Simulation summary

Q: What does PBEsol give for the B step (close-packed, with a triangular microfacet) on the (111) surface of Ni (nickel) (Fm3̄m) (unreconstructed monolayer-high step modeled by a (553) vicinal slab with 9.2 Å terraces, site-averaged over Ni having 9 neighbors within a radius of 2.94 Å)?
A: The displacement u_⊥ from the bulk lattice site (normal to the vicinal plane, positive outwards) is -0.02 Å, the mean bond-length relaxation (d − d_bulk)/d_bulk is -0.6 %, the centroid of the occupied d-projected DOS with respect to E_F is -1.83 eV and the atomic magnetic moment is 0.69 μ_B.

Q: What does r²SCAN give for the (0001) face of SiO₂ (silica) (P3₁21) (α-quartz structure, 16.2 Å slab, relaxed in the 1×1 cell, cut between atomic planes 0.54 Å apart, with O outermost on both sides, for the O atom 0.25 Å below the outermost atom) (remark: the slab may have begun to change phase, so it may depend on the thickness; the clean faces are a reconstruction, which may need heat to form; may depend on the slab's thickness)?
A: The vertical shift from the bulk lattice site (positive towards the vacuum) is 0.03 Å, the in-plane shift Δr_∥ from the bulk lattice site is 1.21 Å, the partial charge from Bader analysis is -1.62 e and the closest O-Si contact is 1.605 Å.